DFT results

interstitial H in amorphous Sn-Zn oxide (Sn:Zn = 2:1) by hybrid DFT (HSE06) (remark: a learned potential made the glass; probably too shallow; leaves out levels buried in the valence band) => standard deviation over sites of the filled Kohn-Sham level of H (charge -1) 0.13 eV